formula; space group; system; functional; remark; result
CaMnRhP2; I-4m2; (100) surface, 3.9 Å film; DFT-HSE06; -; largest spin moment on one atom 3.915 μB
dreyerite (VBiO4); -; yttrium replacing vanadium, 1/6 substitution; DFT-r2SCAN; -; "lattice constant a 7.219 Å; lattice constant c 6.654 Å; mean distance from the doped site to its 4 nearest neighbours 2.120 Å; change in volume per atom 0.924 %"
Ta2CS2; -; neutral S vacancy in a sheet, 35-atom cell; DFT-HSE06; doubtful; work function 5.49 eV
SnMg2SrSi; I4mm, no. 107; -; DFT-PBEsol; -; "density of states within about 0.2 eV of the Fermi level 0.371 states/eV per atom; shear modulus (Hill average) 24.42 GPa; Young's modulus (Hill average) 62.50 GPa; elastic constant C11 84.20 GPa; elastic constant C12 21.43 GPa; elastic constant C13 32.28 GPa"
Ti5HfC3N3; P4mm, no. 99; neutral vacancy on the hafnium sublattice, simulation box of 48 atoms; DFT-r2SCAN; -; density of states within about 0.4 eV of the Fermi level 0.263 states/eV per atom
Al4Pt2Co; R-3m, no. 166; -; OFR2; doubtful: the average over energy may be far from the value at the Fermi level itself, and can even change the other way; density of states within about 0.2 eV of the Fermi level 0.170 states/eV per atom
VWGeSi3; Amm2; neutral Ge-on-Si antisite (next to 3 Ge, 2 Si, 2 V and 3 W), 36-atom cell; vdW-DF2; -; density of states within about 0.4 eV of the Fermi level 0.334 states/eV per atom
Zr2MnIn2Se6; C2/m, no. 12; (010) surface plane, 11.3-Å-thick slab; DFT-PBEsol; -; net moment 0.45 μB/atom